First-principles data

According to r2SCAN meta-GGA, Li4NpS5 [I4/m, No. 87] has a m* of holes parallel to the (001) plane of 2.9 mₑ and a hole mass parallel to the c-axis of 1.6 mₑ. At the r2SCAN+U+rVV10 level, NaAgMnBr4 [Imma, No. 74] shows a hole effective mass along [010] of 1.4 mₑ, a hole mass parallel to the c-axis of 6.2 mₑ and a mh* (∥ a) of 9.9 mₑ. At the r2SCAN+U+rVV10 level, MnMoO4 [I-4, No. 82] shows a m* of holes parallel to the (001) plane of 5.4 mₑ and a hole mass parallel to the c-axis of 2.7 mₑ. According to r2SCAN meta-GGA, Ca10Al6Si13N30 [P1, No. 1] has a m*h (2° off [1−10]) of 8.8 mₑ. At the r2SCAN meta-GGA level, NaHoP2O7 [P2_1/c, No. 14] shows a hole effective mass along [010] of 4.7 mₑ and an effective hole mass along a direction tilted 20° from the normal to the b–c plane of 23 mₑ. According to r2SCAN meta-GGA, Cd3(SeO3)2Cl2 [C2/m, No. 12] has a hole effective mass along [010] of 1.2 mₑ, a mh at 12° to [100] of 1.6 mₑ and a m* of holes at 12° from the normal to (001) of 3.4 mₑ. At the r2SCAN+rVV10 level, C30H38O6 [P-1] shows a hole effective mass at 12° from the normal to the ac plane of 1.9 mₑ and a m*h (11° off [101]) of 11 mₑ. According to r2SCAN+U, BaSrCeCrO6 [P1] has a m*h (6° off [01−1]) of 9.4 mₑ, a m* of holes at 27° from the normal to (001) of 11 mₑ and a mh at 22° to [100] of 14 mₑ. According to r2SCAN+rVV10, K2BaZn2Se4 [C2/m, No. 12] has a hole effective mass along [010] of 0.36 mₑ, a hole effective mass mh* at 7° from [001] of 3.5 mₑ and an effective hole mass along a direction tilted 7° from the normal to the b–c plane of 9.4 mₑ. At the r2SCAN meta-GGA level, MnSe [Amm2] shows a mh* (∥ a) of 0.33 mₑ and a hole mass parallel to the c-axis of 8.2 mₑ. According to r2SCAN+rVV10, KSrNbSe4 [P21/m] has a hole effective mass along [010] of 0.44 mₑ, a m*h (6° off [10−1]) of 2.0 mₑ and a m*h (8° off [101]) of 6.7 mₑ. According to r2SCAN+U+rVV10, RbMoH2Cl8 [P-1, No. 2] has a m*h (11° off [101]) of 4.3 mₑ, a m*h (22° off [11−1]) of 8.0 mₑ and a hole effective mass at 19° from the normal to the ac plane of 11 mₑ. According to r2SCAN+rVV10, Ba3SiS5 [I4/mcm, No. 140] has a m* of holes parallel to the (001) plane of 1.1 mₑ and a hole mass parallel to the c-axis of 0.45 mₑ. At the r2SCAN meta-GGA level, BiNbO4 [C2, No. 5] shows an effective hole mass along a direction tilted 9° from the normal to the b–c plane of 0.77 mₑ, a hole effective mass along [010] of 1.2 mₑ and a hole effective mass mh* at 9° from [001] of 3.6 mₑ. At the r2SCAN+U level, Sr3LuCrO6 [R-3c, No. 167] shows a m* of holes parallel to the (001) plane of 14 mₑ and a hole mass parallel to the c-axis of 9.0 mₑ. According to r2SCAN+U, Li2Mo(PO4)2 [Cc, No. 9] has a mh* (∥ a) of 2.5 mₑ and a hole effective mass along [010] of 3.6 mₑ. According to r2SCAN meta-GGA, HP3-SiS2 has a m* of holes parallel to the (001) plane of 1.4 mₑ and a hole mass parallel to the c-axis of 1.3 mₑ. According to r2SCAN meta-GGA, Ag8GeS6 [Pmn2_1, No. 31] has a hole effective mass along [010] of 1.4 mₑ, a hole mass parallel to the c-axis of 1.5 mₑ and a mh* (∥ a) of 3.0 mₑ. At the r2SCAN+rVV10 level, C10H7F3N2O2S [P-1, No. 2] shows a m*h (24° off [101]) of 6.7 mₑ and a m*h (11° off [10−1]) of 11 mₑ. At the r2SCAN meta-GGA level, CdCrPa2O8 [I-4, No. 82] shows a m* of holes parallel to the (001) plane of 6.6 mₑ and a hole mass parallel to the c-axis of 4.5 mₑ. At the r2SCAN+U level, Tl3WF6 [C2/m, No. 12] shows a m* of holes at 20° from the normal to (001) of 2.8 mₑ, a hole effective mass along [010] of 8.9 mₑ and a mh at 20° to [100] of 9.0 mₑ. According to r2SCAN+rVV10, WO(P2O7) [C2/m, No. 12] has a hole effective mass along [010] of 2.7 mₑ. At the r2SCAN meta-GGA level, Ga4Sb2O9 [Pbam, No. 55] shows a hole effective mass along [010] of 1.8 mₑ, a mh* (∥ a) of 2.7 mₑ and a hole mass parallel to the c-axis of 17 mₑ. At the r2SCAN meta-GGA level, Ba4Ti3O10 [I4/mmm] shows a m* of holes parallel to the (001) plane of 1.8 mₑ. According to r2SCAN meta-GGA, Rb2SiTe3O12 [R-3m, No. 166] has a m* of holes parallel to the (001) plane of 6.8 mₑ and a hole mass parallel to the c-axis of 2.8 mₑ. According to r2SCAN+rVV10, Ag6BrCl5 [P3m1, No. 156] has a m* of holes parallel to the (001) plane of 0.98 mₑ and a hole mass parallel to the c-axis of 2.1 mₑ. At the r2SCAN+rVV10 level, Ba2CeBr8 [C2/m] shows a hole effective mass along [010] of 0.44 mₑ and a hole mass parallel to the c-axis of 2.2 mₑ. When ZnSb (Pbca) is measured, the hole mass is 0.53 m_e (orthorhombic). At the r2SCAN meta-GGA level, orthorhombic ZnSb shows a hole mass parallel to the c-axis of 0.12 mₑ, a mh* (∥ a) of 0.25 mₑ and a hole effective mass along [010] of 0.51 mₑ. According to r2SCAN+U+rVV10, CsPbMnCl6 [P1, No. 1] has a m* of holes at 9° from the normal to (001) of 1.0 mₑ and a mh* (9° from b) of 9.2 mₑ. At the r2SCAN+rVV10 level, CaYAuTe3 [Cmcm, No. 63] shows a mh* (∥ a) of 0.27 mₑ, a hole mass parallel to the c-axis of 0.57 mₑ and a hole effective mass along [010] of 1.9 mₑ. At the r2SCAN+rVV10 level, BaSrMgAsP [Cmc21] shows a mh* (∥ a) of 0.32 mₑ, a hole mass parallel to the c-axis of 1.8 mₑ and a hole effective mass along [010] of 2.0 mₑ. At the r2SCAN meta-GGA level, YBO3 [Cmcm] shows a hole mass parallel to the c-axis of 0.95 mₑ, a mh* (∥ a) of 9.5 mₑ and a hole effective mass along [010] of 14 mₑ.